PBE+D3(BJ) gives a two-dimensional (2D) nanosheet of Bi2Te3 (two layers, parallel, Te over a deeper Te) an a-axis lattice constant of 4.358 Å, an average nearest-neighbor distance of 3.093 Å, a thickness excluding van der Waals radii of 17.68 Å and a vertical separation of the two layer centers of 10.14 Å.

DFT-PBE predicts that MnFeCo2Pd2Ni2 (space group Pmmm) (1 + 1 superlattice) has an electronic DOS in a window of about ±0.4 eV centered on the Fermi energy of 0.917 states/eV per atom, a spin polarization around the Fermi energy of -35.26 % and a maximum spin magnetic moment on a single atom of 3.209 μ_B.

PBE+D3(BJ) predicts that a two-dimensional (2D) nanosheet of InGaS2 (two layers, turned 180°, S over S) has a calculated VBM–CBM gap of 1.52 eV.

DFT-HSE06 gives a two-dimensional (2D) nanosheet of AuInSe2 a calculated VBM–CBM gap of 0.00 eV.